Calculated properties

the indium gallium nitride InGa₅N₆ (P3m1) was studied in MACE-MPA-0+D3(BJ) (machine-learned potential), where its lowest ω_opt(Γ) (< 0 if imaginary) equals 60.18 cm-1. SrSnSeTe (Pmm2) was studied in GGA-PBEsol, where its lowest ω_opt(Γ) (< 0 if imaginary) equals 41.74 cm-1. Within PET-OMat-S (machine-learned potential), Y₂SbSe (R3̄m) is found to have a lowest ω_opt(Γ) (< 0 if imaginary) of 117.0 cm-1. Within PET-OMat-S (machine-learned potential), intermetallic HfIrGa₅ (P4/mmm) is found to have a lowest ω_opt(Γ) (< 0 if imaginary) of 73.09 cm-1. Within N12, ordered AlP₀.₈Sb₀.₂ (I4̄m2) is found to have a lowest ω_opt(Γ) (< 0 if imaginary) of 73.68 cm-1. Within MACE-MPA-0 (machine-learned potential), intermetallic V₅Fe (Cmmm) is found to have a lowest ω_opt(Γ) (< 0 if imaginary) of 202.6 cm-1. IrCu2Al (F-43m) was studied in GGA-PBEsol, where its lowest ω_opt(Γ) (< 0 if imaginary) equals 146.1 cm-1. Pb₅SnS₅Te (P3m1) was studied in HSE06 hybrid DFT, where its lowest ω_opt(Γ) (< 0 if imaginary) equals 17.57 cm-1. Within PET-OMat-S (machine-learned potential), intermetallic Mo₃Cu (P2/m) (same cell size and shape as Mo₃Ag) is found to have a lowest ω_opt(Γ) (< 0 if imaginary) of 67.83 cm-1. Within AM05, Cd₃STe₂ (Imm2) (ε_biax = -3% in the (001) plane) is found to have a lowest ω_opt(Γ) (< 0 if imaginary) of 32.99 cm-1. Within GGA-PBEsol, ordered Mg₀.₆Zn₀.₄Te (I4̄m2) (under uniaxial strain of +1.5% in the [001] direction) is found to have a lowest ω_opt(Γ) (< 0 if imaginary) of 31.54 cm-1, an ε∞ (isotropic average) of 6.824, a n_avg (long-wavelength limit, mean over directions) of 2.612 and a birefringence (ne − no) of -0.030. Within SevenNet-0 (machine-learned potential), antifluorite Li2Te (Fm-3m) (-1.5% biaxial strain in the (001) plane) is found to have a lowest ω_opt(Γ) (< 0 if imaginary) of 216.1 cm-1. Within GGA-PBEsol, kesterite copper zinc tin sulfide (under uniaxial strain of -1.5% in the [001] direction) is found to have a lowest ω_opt(Γ) (< 0 if imaginary) of 75.76 cm-1. BaSr2Hf3O9 (P4/mmm) was studied in GGA-PBEsol, where its lowest ω_opt(Γ) (< 0 if imaginary) equals -42.04 cm-1, its ε∞ (isotropic average) equals 4.572, its n_avg (long-wavelength limit, mean over directions) equals 2.138 and its birefringence (ne − no) equals -0.001. Within HSE06 hybrid DFT, Bi₂O₂S (bismuth oxysulfide) (P3̄m1) (ε_biax = +1% in the (0001) plane) is found to have a lowest ω_opt(Γ) (< 0 if imaginary) of 62.85 cm-1. RbCu3Se2 (P-3m1) was studied in GGA-PBEsol, where its lowest ω_opt(Γ) (< 0 if imaginary) equals 65.52 cm-1, its ε∞ (isotropic average) equals 6.016, its average κL at 300 K equals 1.037 W/m-K, its basal-plane (⊥ c) lattice thermal conductivity at T = 300 K equals 1.181 W/m-K, its lattice thermal conductivity κL along c at 300 K equals 0.750 W/m-K and its directionally averaged lattice thermal conductivity at 300 K without isotope scattering equals 1.040 W/m-K. FeNi2Ge (Fm-3m) was studied in GGA-PBEsol, where its lowest ω_opt(Γ) (< 0 if imaginary) equals 149.7 cm-1. Within GGA-PBEsol, ordered In₀.₅Al₀.₅P₀.₅Sb₀.₅ (R3m) is found to have a lowest ω_opt(Γ) (< 0 if imaginary) of 32.59 cm-1. Within r2SCAN meta-GGA, the magnesium lead oxide MgPb₃O₄ (P4̄3m) is found to have a lowest ω_opt(Γ) (< 0 if imaginary) of -169.6 cm-1. Within MACE-MPA-0 (machine-learned potential), intermetallic V₂Sn (I4/mmm) (pressure: 9 GPa) is found to have a lowest ω_opt(Γ) (< 0 if imaginary) of 181.1 cm-1. spinel magnesium indium selenide was studied in GGA-PBEsol, where its lowest ω_opt(Γ) (< 0 if imaginary) equals 36.62 cm-1. Within PET-OMat-S+D3(BJ) (machine-learned potential), Ga₄BSb₅ (I4̄m2) is found to have a lowest ω_opt(Γ) (< 0 if imaginary) of 41.19 cm-1. beta-GaSe (P63/mmc) (-1% biaxial strain in the (10-10) plane) was studied in HSE06+D3, where its lowest ω_opt(Γ) (< 0 if imaginary) equals 11.91 cm-1. Within MACE-MPA-0 (machine-learned potential), zincblende copper(II) oxide (under uniaxial strain of +1.2% in the [110] direction) is found to have a lowest ω_opt(Γ) (< 0 if imaginary) of 283.2 cm-1.